Relaxed structures from a DFT study of the etch step (*GeH)(*Si)2Si(OH) + H2O(g) + H2O(g) → (*Si)2Si(OH)2 + *GeH2 + H2O(g) (H2O breaking the Si-Ge dimer bond, with a second H2O as the proton's relay) on Si0.5Ge0.5(100)-(2×1), with one H on each dimer atom

They can include metastable forms, forms that only their symmetry keeps from distorting, and reference structures, such as a clean host or a free molecule. Many lattices were held, and may come from another functional. Learned potentials proposed many of the starting structures, and made any amorphous part.

A slab (28 Ge, 28 H, 3 O and 28 Si atoms), relaxed in r2SCAN+rVV10 with the first 32 atoms held:
87
Lattice="11.0667 0 0 0 11.0667 0 0 0 27.5" pbc="T T F"
H 3.598 0.842 6.015
H 9.121 0.841 6.005
H 4.704 1.916 6.021
H 10.257 1.954 6.036
H 0.807 3.582 6.037
H 6.372 3.599 6.017
H 1.93 4.685 6.029
H 7.483 4.721 6.046
H 9.133 6.326 6.044
H 3.584 6.371 6
H 4.724 7.489 6.036
H 10.237 7.505 6.044
H 0.831 9.102 6.049
H 6.342 9.119 6.042
H 1.928 10.234 6.017
H 7.467 10.225 6.018
Ge 2.767 0 6.959
Ge 8.3 0 6.959
Si 0 2.767 6.959
Ge 5.533 2.767 6.959
Ge 2.767 5.533 6.959
Si 8.3 5.533 6.959
Si 0 8.3 6.959
Si 5.533 8.3 6.959
Si 1.383 1.383 8.343
Ge 6.917 1.383 8.343
Si 4.15 4.15 8.343
Ge 9.683 4.15 8.343
Si 1.383 6.917 8.343
Si 6.917 6.917 8.343
Ge 4.15 9.683 8.343
Ge 9.683 9.683 8.343
Si 2.722 2.809 9.672
Si 0.053 5.515 9.706
Ge 5.53 5.534 9.725
Ge 2.752 8.279 9.747
Si 8.259 8.301 9.689
Si 5.548 11.047 9.718
Ge 11.065 0.044 9.766
Ge 8.334 2.738 9.791
Ge 4.11 1.384 10.989
Ge 9.67 6.905 10.996
Si 1.366 4.125 11.134
Si 6.932 4.162 11.063
Si 1.396 9.701 11.07
Si 9.716 1.396 11.239
Ge 4.158 6.919 11.23
Ge 6.909 9.666 11.171
Ge 5.535 2.771 12.371
Si 8.275 5.542 12.357
Ge 11.055 8.329 12.393
Si 2.764 11.055 12.368
Si 0.043 2.76 12.581
Ge 2.728 5.481 12.624
Si 5.542 8.304 12.643
Ge 8.345 11.051 12.649
Si 1.453 1.287 13.836
Ge 9.628 4.229 13.848
Si 6.985 6.832 13.842
Si 4.091 9.773 13.833
Ge 6.828 1.432 13.942
Ge 4.225 4.068 13.961
Ge 1.298 6.976 13.957
Si 9.787 9.619 13.951
Si 4.994 0.446 15.122
Si 6.067 5.077 15.118
Si 10.507 6.046 15.137
Ge 8.782 7.783 15.131
Ge 2.27 8.895 15.112
Si 0.505 10.624 15.13
Ge 3.256 2.169 15.166
Ge 7.778 3.319 15.173
H 5.351 0.02 16.508
H 5.725 5.497 16.511
H 10.808 5.604 16.536
H 2.832 2.518 16.609
H 8.194 2.983 16.623
H 8.31 8.123 16.563
H 2.74 8.589 16.557
O 0.193 0.076 16.651
H 11.061 10.409 17.276
H 1.192 6.104 17.841
H 2.271 7.182 17.812
O 10.775 8.872 18.017
H 0.342 8.15 18.219
O 1.54 6.848 18.349
H 9.937 8.619 18.412

A slab (28 Ge, 28 H, 3 O and 28 Si atoms), relaxed in r2SCAN+rVV10 with the first 32 atoms held:
87
Lattice="11.0667 0 0 0 11.0667 0 0 0 27.5" pbc="T T F"
H 3.598 0.842 6.015
H 9.121 0.841 6.005
H 4.704 1.916 6.021
H 10.257 1.954 6.036
H 0.807 3.582 6.037
H 6.372 3.599 6.017
H 1.93 4.685 6.029
H 7.483 4.721 6.046
H 9.133 6.326 6.044
H 3.584 6.371 6
H 4.724 7.489 6.036
H 10.237 7.505 6.044
H 0.831 9.102 6.049
H 6.342 9.119 6.042
H 1.928 10.234 6.017
H 7.467 10.225 6.018
Ge 2.767 0 6.959
Ge 8.3 0 6.959
Si 0 2.767 6.959
Ge 5.533 2.767 6.959
Ge 2.767 5.533 6.959
Si 8.3 5.533 6.959
Si 0 8.3 6.959
Si 5.533 8.3 6.959
Si 1.383 1.383 8.343
Ge 6.917 1.383 8.343
Si 4.15 4.15 8.343
Ge 9.683 4.15 8.343
Si 1.383 6.917 8.343
Si 6.917 6.917 8.343
Ge 4.15 9.683 8.343
Ge 9.683 9.683 8.343
Si 2.721 2.81 9.672
Si 0.053 5.516 9.706
Ge 5.53 5.534 9.725
Ge 2.752 8.28 9.746
Si 8.26 8.301 9.689
Si 5.549 11.047 9.718
Ge 11.065 0.044 9.766
Ge 8.334 2.738 9.791
Ge 4.11 1.384 10.987
Ge 9.669 6.905 10.998
Si 1.365 4.126 11.134
Si 6.937 4.165 11.062
Si 1.392 9.698 11.07
Si 9.717 1.397 11.239
Ge 4.158 6.92 11.23
Ge 6.91 9.665 11.172
Ge 5.539 2.771 12.366
Si 8.279 5.542 12.361
Ge 11.057 8.323 12.397
Si 2.764 11.053 12.365
Si 0.037 2.768 12.582
Ge 2.719 5.491 12.624
Si 5.544 8.302 12.643
Ge 8.347 11.051 12.65
Si 1.443 1.283 13.827
Si 6.992 6.837 13.843
Si 4.086 9.766 13.83
Ge 6.839 1.44 13.942
Ge 4.235 4.086 13.945
Ge 9.641 4.248 13.859
Ge 1.284 6.971 13.969
Si 9.771 9.601 13.953
Si 4.995 0.447 15.102
Ge 3.263 2.179 15.126
Si 6.072 5.081 15.119
Ge 2.275 8.88 15.12
Si 0.498 10.596 15.104
Ge 7.787 3.327 15.172
Si 10.513 6.046 15.185
Ge 8.779 7.77 15.157
H 5.319 0.036 16.505
H 5.721 5.494 16.51
H 2.853 2.535 16.583
H 8.189 2.982 16.624
H 10.842 5.593 16.563
H 8.287 8.145 16.568
H 2.738 8.565 16.564
O 0.082 11.007 16.659
H 0.866 0.139 17.222
O 10.953 8.323 17.55
H 10.879 9.291 17.478
H 2.876 10.347 17.73
H 2.983 0.806 17.807
O 2.418 0.064 18.06
H 0.256 8.158 18.422

A slab (28 Ge, 28 H, 3 O and 28 Si atoms), relaxed in r2SCAN+rVV10 with the first 32 atoms held:
87
Lattice="11.0667 0 0 0 11.0667 0 0 0 27.5" pbc="T T F"
H 3.598 0.842 6.015
H 9.121 0.841 6.005
H 4.704 1.916 6.021
H 10.257 1.954 6.036
H 0.807 3.582 6.037
H 6.372 3.599 6.017
H 1.93 4.685 6.029
H 7.483 4.721 6.046
H 9.133 6.326 6.044
H 3.584 6.371 6
H 4.724 7.489 6.036
H 10.237 7.505 6.044
H 0.831 9.102 6.049
H 6.342 9.119 6.042
H 1.928 10.234 6.017
H 7.467 10.225 6.018
Ge 2.767 0 6.959
Ge 8.3 0 6.959
Si 0 2.767 6.959
Ge 5.533 2.767 6.959
Ge 2.767 5.533 6.959
Si 8.3 5.533 6.959
Si 0 8.3 6.959
Si 5.533 8.3 6.959
Si 1.383 1.383 8.343
Ge 6.917 1.383 8.343
Si 4.15 4.15 8.343
Ge 9.683 4.15 8.343
Si 1.383 6.917 8.343
Si 6.917 6.917 8.343
Ge 4.15 9.683 8.343
Ge 9.683 9.683 8.343
Si 2.721 2.812 9.67
Si 0.052 5.517 9.706
Ge 5.529 5.534 9.724
Ge 2.751 8.279 9.747
Si 8.261 8.301 9.689
Si 5.551 11.047 9.718
Ge 11.064 0.043 9.766
Ge 8.332 2.738 9.792
Ge 4.113 1.389 10.981
Ge 9.67 6.906 11.001
Si 1.364 4.128 11.134
Si 6.933 4.165 11.064
Si 1.392 9.697 11.069
Si 9.714 1.394 11.239
Ge 4.157 6.918 11.229
Ge 6.914 9.666 11.172
Ge 5.534 2.772 12.371
Si 8.273 5.545 12.36
Ge 11.057 8.325 12.404
Si 2.77 11.053 12.352
Si 0.033 2.768 12.575
Ge 2.718 5.49 12.627
Si 5.547 8.302 12.637
Ge 8.347 11.051 12.657
Si 1.446 1.282 13.808
Si 6.989 6.841 13.848
Si 4.094 9.772 13.816
Ge 6.83 1.437 13.945
Ge 9.635 4.245 13.851
Ge 4.22 4.075 13.955
Ge 1.293 6.975 13.978
Si 9.772 9.599 13.966
Si 4.994 0.439 15.11
Ge 3.253 2.159 15.139
Si 6.062 5.082 15.116
Ge 2.29 8.894 15.114
Si 0.516 10.595 15.089
Ge 7.78 3.328 15.167
Si 10.505 6.046 15.169
Ge 8.778 7.77 15.171
H 5.329 0.02 16.503
H 5.712 5.497 16.509
H 10.814 5.557 16.544
H 2.811 2.494 16.591
H 8.185 2.99 16.621
H 8.298 8.129 16.587
H 2.768 8.63 16.555
O 0.123 11.049 16.651
H 0.623 0.724 17.006
H 1.727 5.667 17.433
O 11.048 8.219 17.359
H 2.927 6.593 17.605
H 0.105 9.154 17.571
H 0.75 7.743 17.718
O 2.079 6.363 18.001

A slab (28 Ge, 26 H, 2 O and 28 Si atoms), relaxed in r2SCAN+rVV10 with the first 32 atoms held:
84
Lattice="11.0667 0 0 0 11.0667 0 0 0 27.5" pbc="T T F"
H 3.598 0.842 6.015
H 9.121 0.841 6.005
H 4.704 1.916 6.021
H 10.257 1.954 6.036
H 0.807 3.582 6.037
H 6.372 3.599 6.017
H 1.93 4.685 6.029
H 7.483 4.721 6.046
H 9.133 6.326 6.044
H 3.584 6.371 6
H 4.724 7.489 6.036
H 10.237 7.505 6.044
H 0.831 9.102 6.049
H 6.342 9.119 6.042
H 1.928 10.234 6.017
H 7.467 10.225 6.018
Ge 2.767 0 6.959
Ge 8.3 0 6.959
Si 0 2.767 6.959
Ge 5.533 2.767 6.959
Ge 2.767 5.533 6.959
Si 8.3 5.533 6.959
Si 0 8.3 6.959
Si 5.533 8.3 6.959
Si 1.383 1.383 8.343
Ge 6.917 1.383 8.343
Si 4.15 4.15 8.343
Ge 9.683 4.15 8.343
Si 1.383 6.917 8.343
Si 6.917 6.917 8.343
Ge 4.15 9.683 8.343
Ge 9.683 9.683 8.343
Si 2.731 2.785 9.676
Si 0.05 5.527 9.704
Ge 5.529 5.537 9.725
Ge 2.756 8.276 9.749
Si 8.282 8.29 9.687
Si 5.533 11.052 9.717
Ge 11.062 0.048 9.767
Ge 8.332 2.742 9.788
Ge 4.088 1.348 11.039
Ge 9.703 6.927 11.039
Si 1.368 4.122 11.091
Si 6.933 4.167 11.062
Si 1.397 9.703 11.065
Ge 6.912 9.662 11.12
Si 9.712 1.404 11.235
Ge 4.159 6.917 11.239
Ge 5.524 2.775 12.366
Si 8.28 5.552 12.358
Si 2.721 11.006 12.443
Si 0.046 2.791 12.549
Ge 0.033 8.374 12.454
Ge 2.696 5.464 12.595
Si 5.574 8.325 12.609
Ge 8.31 11.049 12.604
Si 1.409 1.32 13.836
Ge 9.639 4.25 13.846
Si 6.989 6.845 13.837
Ge 6.817 1.429 13.924
Ge 4.208 4.073 13.945
Si 9.722 9.641 13.934
Si 4.128 9.734 13.863
Ge 1.313 6.951 13.974
Si 4.992 0.451 15.126
Ge 7.751 3.339 15.132
Si 6.048 5.091 15.1
Ge 8.781 7.785 15.141
Si 11.057 0.02 15.213
Ge 3.246 2.172 15.152
Si 10.515 6.054 15.165
Ge 3.068 8.079 15.223
H 4.157 6.984 15.31
H 9.778 1.783 15.929
O 10.214 0.983 16.245
O 0.859 10.086 16.189
H 5.353 0.059 16.52
H 5.75 5.465 16.511
H 2.836 2.516 16.604
H 8.163 3 16.59
H 10.83 5.638 16.562
H 8.335 8.145 16.574
H 2.769 8.456 16.671
H 1.327 10.492 16.927

A slab (28 Ge, 28 H, 3 O and 28 Si atoms), relaxed in r2SCAN+rVV10 with the first 32 atoms held:
87
Lattice="11.0667 0 0 0 11.0667 0 0 0 27.5" pbc="T T F"
H 3.598 0.842 6.015
H 9.121 0.841 6.005
H 4.704 1.916 6.021
H 10.257 1.954 6.036
H 0.807 3.582 6.037
H 6.372 3.599 6.017
H 1.93 4.685 6.029
H 7.483 4.721 6.046
H 9.133 6.326 6.044
H 3.584 6.371 6
H 4.724 7.489 6.036
H 10.237 7.505 6.044
H 0.831 9.102 6.049
H 6.342 9.119 6.042
H 1.928 10.234 6.017
H 7.467 10.225 6.018
Ge 2.767 0 6.959
Ge 8.3 0 6.959
Si 0 2.767 6.959
Ge 5.533 2.767 6.959
Ge 2.767 5.533 6.959
Si 8.3 5.533 6.959
Si 0 8.3 6.959
Si 5.533 8.3 6.959
Si 1.383 1.383 8.343
Ge 6.917 1.383 8.343
Si 4.15 4.15 8.343
Ge 9.683 4.15 8.343
Si 1.383 6.917 8.343
Si 6.917 6.917 8.343
Ge 4.15 9.683 8.343
Ge 9.683 9.683 8.343
Si 2.721 2.809 9.674
Si 0.052 5.514 9.705
Ge 5.533 5.534 9.726
Ge 2.755 8.278 9.745
Si 8.257 8.3 9.689
Si 5.548 11.047 9.717
Ge -0.001 0.045 9.765
Ge 8.334 2.74 9.791
Ge 4.111 1.381 10.988
Ge 9.667 6.902 10.995
Si 1.363 4.125 11.135
Si 6.937 4.165 11.067
Si 1.399 9.702 11.063
Si 9.718 1.4 11.237
Ge 4.161 6.919 11.23
Ge 6.904 9.664 11.173
Ge 5.534 2.773 12.367
Si 8.281 5.541 12.369
Ge 11.058 8.327 12.377
Si 2.766 11.051 12.368
Si 0.041 2.762 12.586
Ge 2.722 5.489 12.62
Ge 8.345 11.052 12.639
Si 5.538 8.304 12.652
Si 1.449 1.279 13.828
Si 4.079 9.765 13.847
Ge 6.825 1.426 13.934
Ge 9.639 4.234 13.868
Si 6.988 6.837 13.852
Ge 1.289 6.981 13.945
Si 9.783 9.61 13.93
Ge 4.22 4.073 13.951
Si 4.991 0.445 15.117
Ge 3.256 2.169 15.148
Si 6.055 5.082 15.117
Ge 8.795 7.783 15.133
Ge 2.266 8.874 15.139
Si 0.509 10.59 15.104
Ge 7.763 3.324 15.158
Si 10.523 6.051 15.155
H 5.344 0.035 16.509
H 5.722 5.483 16.516
H 2.854 2.525 16.597
H 8.133 2.991 16.63
H 10.857 5.664 16.557
H 8.361 8.155 16.569
H 2.674 8.537 16.586
H 10.935 0.931 16.718
O 0.161 11.052 16.655
O 10.981 2.607 16.978
H 10.183 3.042 17.298
H 0.496 2.467 17.755
H 1.265 0.552 18.215
O 1.481 1.298 18.8
H 2.439 1.377 18.766
